compound	space group	system	functional	remark	result
monoclinic zirconium dioxide	P2_1/c, #14	chlorine-on-oxygen substitution paired with a silicon-on-zirconium substitution (Cl(O)–Si(Zr)), charge +1, on the O site with 3 Zr at 2.05 to 2.16 Å, atom: Cl with 1 Si at 2.32 Å, 2 Zr at 2.52 to 2.54 Å and 7 O at 2.71 to 2.96 Å, part of the defect	r²SCAN ΔSCF	such values missed their lab check, which had only other elements	ΔE_B(Cl 2p) relative to Cl_O (q = +1) -0.26 eV; Cl 2p initial-state CLS vs. Cl_O (q = +1) -0.26 eV; final-state relaxation contribution to the Cl 2p BE shift (reference: Cl on the O sublattice at charge +1) 0.00 eV
zinc-blende ZnS	F-43m	Ag on Zn's site next to Cl on S's site, charge 0, atom: Cl with 3 Zn at 2.47 Å and 1 Ag at 2.83 Å, part of the defect	PBEsol ΔSCF on r²SCAN geometries	such values missed their lab check, which had only other elements	ΔE_B(Cl 2p) relative to Cl_S (q = +1) -0.53 eV
4H-SiC	P63mc	B on Si's site next to Cl on C's site, 4H polytype, charge +2, on the Si site with 4 C at 1.88 to 1.89 Å and the C site with 4 Si at 1.88 to 1.90 Å, atom: Cl with 3 Si at 2.24 to 2.25 Å and 1 B at 2.37 Å, part of the defect	HSE06 ΔSCF on r²SCAN geometries	such values missed their lab check, which had only other elements	ΔE_B(Cl 2p) relative to Cl_C (q = +3) -0.70 eV